## trigonal Ac3Li2O9Os in P-3m1
r²SCAN results
principal component of the electric field gradient at the osmium site: -2.05 ×10²¹ V/m²
quadrupole asymmetry parameter for osmium: 0.00
magnitude of the Os quadrupole coupling constant: 42.6 MHz
maximum osmium nuclear quadrupole resonance (NQR) frequency: 21.3 MHz

## MoRh4Pt4 in I4/mmm
r²SCAN results
principal component of the electric field gradient at the rhodium site: 0.24 ×10²¹ V/m²
quadrupole asymmetry parameter for rhodium: 0.94

## tetragonal Al2CoMnPt2Ti2 in P-4m2
r²SCAN results
principal component of the electric field gradient at the manganese site: 0.79 ×10²¹ V/m²

## hexagonal AuGeHf4N2 in P-6m2
r²SCAN results
principal component of the electric field gradient at the gold site: -50.2 ×10²¹ V/m²
quadrupole asymmetry parameter for gold: 0.00
magnitude of the Au quadrupole coupling constant: 665 MHz
maximum gold nuclear quadrupole resonance (NQR) frequency: 332 MHz